First-principles data

- CuHg2GaSe4 (I-42m): rSCAN volume 25.6 Å³ per atom
- HfZrPt2S8 (C2/m): RS-DDH calculated band gap 1.09 eV
- In5GaAs3PSb2 (P1), ε_biax = -2.4% in the (010) plane: PBEsol lowest optical phonon at the zone centre (negative if imaginary) 35.93 cm⁻¹
- Rb3Cr3Se2S4 (P1): HISS calculated band gap 2.54 eV
- CaAg5 (P6/mmm): PBEsol lowest optical phonon at the zone centre (negative if imaginary) 36.52 cm⁻¹, resistivity from phonons at 300 K (in the basal plane) 7.761 μΩ cm, resistivity from phonons at 300 K (along c) 4.091 μΩ cm, electron-phonon coupling constant λ 0.257, electrons' mean free path at 300 K 18.53 nm
- Zn4TaNbN6 (C2): HISS electron effective mass 0.70 electron masses
- MgZn5S5Se (P3m1): HSE06 calculated smallest direct gap 2.828 eV
- RbKMgCl4 (I4mm): LDA calculated smallest direct gap 4.738 eV
- SrCaGe2TeS3 (Pm): HSE06 calculated band gap 1.55 eV
- RbLi2YCl6 (R-3), shear strain of +3.6% between the [0001] and [1-100] directions: PET-OMAD-S (machine-learned potential) (remark: without LO-TO splitting) highest zone-center phonon 316 cm⁻¹
- KNaIn2I3Br (Pm): TASK electron effective mass 0.86 electron masses
- Ba4Hg2BiAsSb2 (Pm): PBEsol formation energy -0.82 eV per atom
- Li2BaBiP (I4mm): HSE06 (remark: doubtful) calculated smallest direct gap 0.741 eV
- CaIrNiP2 (I-4m2): MACE-MPA-0 (machine-learned potential) (remark: without LO-TO splitting) highest zone-center phonon 296 cm⁻¹
- Y4RuCo (I422): HSE03 (remark: without LO-TO splitting) highest zone-center phonon 185 cm⁻¹
- LaPd2Au4 (I4/mmm): WC (remark: doubtful: it includes the strain energy of another functional's geometry) formation energy -0.51 eV per atom
- Cd3Hg3S2Se4 (P1): MACE-MPA-0 (machine-learned potential) volume 29.3 Å³ per atom
- Cu3In (P6_3/mmc): r2SCAN volume 13.8 Å³ per atom
- ordered Al0.5Ga0.5N (P3m1), (2,2) superlattice: PBEsol mean lattice thermal conductivity at 300 K 135.1 W/(m K), lattice thermal conductivity across the c axis at 300 K 162.9 W/(m K), lattice thermal conductivity along the c axis at 300 K 79.45 W/(m K), mean lattice thermal conductivity at 300 K with a single isotope of each element 144.8 W/(m K)
- Al2InGaAsSb3 (Amm2): vdW-DF2 (remark: without LO-TO splitting) highest zone-center phonon 286 cm⁻¹
- A15 V3Ge (Pm-3n), -1% uniaxial strain along [001]: HSE12s density of states within about 0.2 eV of the Fermi level 0.793 states/eV per atom, energy relative to the unstrained cell -1.533 meV/atom, uniaxial stress, positive in tension -0.926 GPa
- Al2Ga2SbAs3 (Pmm2): PET-OMat-S (machine-learned potential) volume 25.2 Å³ per atom
- IrCu2 (P-62m): r2SCAN+rVV10 formation energy 0.25 eV per atom
- CoB (Cmcm), shear strain of +3.38% between the [010] and [100] directions: HSE06 (remark: without LO-TO splitting) highest zone-center phonon 726 cm⁻¹
- YZr2Ni (P4mm): MACE-MPA-0 (machine-learned potential) shear modulus (Hill average) 34.69 GPa, Young's modulus (Hill average) 90.86 GPa, elastic constant C11 154.3 GPa, elastic constant C12 46.48 GPa, elastic constant C13 54.93 GPa, elastic constant C33 104.1 GPa
- Sr2Mg3O5 (Immm), +1.6% uniaxial strain parallel to [001]: HISS lowest optical phonon at the zone centre (negative if imaginary) -90.75 cm⁻¹
- ReRh2 (Immm): r2SCAN+rVV10 calculated band gap 0.00 eV
- ordered Ga0.25Al0.75As (Pmm2): r2SCAN+D4 formation energy -0.57 eV per atom
- CdSnO3 (R3c): PBEsol lowest optical phonon at the zone centre (negative if imaginary) 93.37 cm⁻¹
- Pd2CuSn4 (R-3m), shear strain of +5.4% between the [0001] and [1-100] directions: r2SCAN calculated band gap 0.00 eV
- Pd6Ge2Si (P-6): HSEsol density of states within about 0.2 eV of the Fermi level 0.158 states/eV per atom
- Mg2CdBN3 (P6_3/mmc), using the Mg2ZnBN3 cell parameters: r2SCAN mean distance to the nearest neighbour 1.739 Å, mean distance from the Cd site to its 3 nearest neighbours 1.988 Å